First-principles data

When a Ca2CuZnAl2Sb2O12(110) slab (P4_2/n, No. 86) is calculated with r²SCAN, the surface energy is 1.70 J/m2. We ran r2SCAN+D3 on the (0001) face of Rh-Pt compound RhPt2 (P-3m1, No. 164) and found that its work function is 5.33 eV. When LiLu2Mg2AsS4 (C2/m, No. 12) is calculated with r²SCAN, the shear modulus is 44 GPa and the Young's modulus is 110 GPa. When the Mg-Au-Zn compound MgAu4Zn3 (R-3m, No. 166) is calculated with r²SCAN, the formation energy is -0.33 eV/atom. When alpha-Bi2Ti4O11 is calculated with DD-r2SCANH with spin-orbit coupling, the calculated band gap is 3.88 eV. Measurements on it find an optical gap of 3.24 eV (monoclinic, powder, UV-Vis diffuse reflectance). We ran r²SCAN on Sc5SiSe4 (I4/m, No. 87) and found that its product of λ and the phonons' mean square energy is 174 meV² and its logarithmic mean energy of the phonons that couple in r2SCAN, with any correction for spin-orbit coupling is 19.7 meV. We ran r2SCAN+rVV10 on the (210) surface of HfIrAs (Pnma) and found that its work function is 4.35 eV. When lithium platinum silicide (Li2PtSi) (F-43m, No. 216) (spin-orbit: if heavy) is calculated with the bands' velocities (r2SCAN, with PBEsol's spin-orbit correction), the plasma energy in r2SCAN, with any correction for spin-orbit coupling is 7.46 eV. When Ca2AgCuO4 (Cmce) is calculated with r2SCAN with independent particles and HSE06's gap, at long wavelengths, the long-wave birefringence by independent particles is 1.758 and the long-wave refractive index by independent particles is 3.11. We ran r2SCAN with spin-orbit coupling on tin germanide (Sn5Ge) (Ccce, No. 68) and found that its band gap with spin-orbit coupling in r2SCAN is 0.27 eV. We ran r²SCAN on Mg6Cr2S9 (P-31m) (remark: the magnetic order is undecided) and found that its largest atomic moment is 2.79 μB, its magnetisation is 0.23 T and its lead of parallel spins over the best other order is 0.0 meV per magnetic atom. We ran rev-vdW-DF2 on Re3H (Immm) and found that its volume is 11.6 Å³/atom.